First-principles data

formula  space group  case  method  remark  result
Nb3Te2  I4/mmm, No. 139  +1.5% uniaxial strain along [110]  r²SCAN+D3(BJ)  -  density of states within about 0.2 eV of the Fermi level 0.478 states/eV per atom; energy relative to the unstrained cell 3.088 meV/atom; uniaxial stress, positive in tension 3.015 GPa
Ta3PbC  Cmcm, No. 63  -  LDA  -  density of states within about 0.2 eV of the Fermi level 0.558 states/eV per atom
L1₂-ordered Pt3Ag  -  +1% uniaxial strain along [110]  PBEsol  doubtful  density of states within about 0.2 eV of the Fermi level 0.918 states/eV per atom
Co4RuAl3  P4mm, No. 99  -  PBEsol  -  density of states within about 0.2 eV of the Fermi level 0.847 states/eV per atom; spin polarisation near the Fermi level -38.91 %; largest spin moment on one atom 1.648 μB
CaPdAs  P-6m2  -  AM05  -  density of states within about 0.2 eV of the Fermi level 0.425 states/eV per atom; mean Fermi velocity 6.416 10⁵ m/s
ordered ReSSe0.5Te0.5  -  nanosheet  WC  -  density of states within about 0.2 eV of the Fermi level 0.328 states/eV per atom
TaTi2Se6  C2/m, No. 12  -1.2% biaxial strain in the (001) plane  BEEF-vdW  -  density of states within about 0.2 eV of the Fermi level 0.469 states/eV per atom; energy relative to the unstrained cell 1.312 meV/atom; mean in-plane stress, positive in tension -0.642 GPa
FePd2PtNi4  Pmmm, No. 47  -  PBEsol  -  density of states within about 0.2 eV of the Fermi level 1.209 states/eV per atom; spin polarisation near the Fermi level -56.88 %; shear modulus (Hill average) 91.13 GPa; Young's modulus (Hill average) 240.3 GPa; largest spin moment on one atom 3.004 μB; Poisson's ratio (Hill average) 0.319
W2SnS6  P3m1  -  vdW-DF2  -  density of states within about 0.2 eV of the Fermi level 0.064 states/eV per atom
Au2In2Bi  P3m1, No. 156  on the lattice of Au2In2Sb  r2SCAN  -  density of states within about 0.2 eV of the Fermi level 0.392 states/eV per atom
Li3AuF6  R3, No. 146  -  r2SCAN  doubtful: a missing or small moment may come from starting with too little spin, or none  density of states within about 0.2 eV of the Fermi level 1.032 states/eV per atom
γ-MoC  P-6m2  +1.8% shear strain between [0001] and [11-20]  r²SCAN+rVV10  -  density of states within about 0.2 eV of the Fermi level 0.197 states/eV per atom; mean Fermi velocity 5.815 10⁵ m/s; energy relative to the unstrained cell 2.814 meV/atom; shear stress 4.856 GPa